Computed values

We ran r2SCAN on the (10-11) surface of BaCuSb (space group P63/mmc) and found that its surface energy is 0.7 J/m². We ran r2SCAN on K3Sr2Ca2Bi3F20 (1 3 1) (space group Cmm2) and found that its surface energy is 0.4 J/m². When CdGa7Al7PbAs16 (0 0 1) (space group C2) is calculated with r2SCAN (remark: may be polar), the surface energy is 0.7 J/m². When the (100) surface of rock-salt BaO (space group Fm-3m) is calculated with r2SCAN+rVV10, the surface energy is 0.5 J/m². When the (1 0 0) face of gahnite (ZnAl2O4) is calculated with r2SCAN (remark: may be polar), the surface energy is 2.3 J/m². When InAlP2 (2 1 1) (space group I-42d) is calculated with r2SCAN+rVV10, the surface energy is 1.2 J/m². We ran r2SCAN+rVV10 on In4SbAs3 (1 1 0) (space group Pmn21) and found that its surface energy is 0.6 J/m². We ran r2SCAN+rVV10 on CuHgZnBeAlTe5 (1 3 0) (space group C2) and found that its surface energy is 0.5 J/m².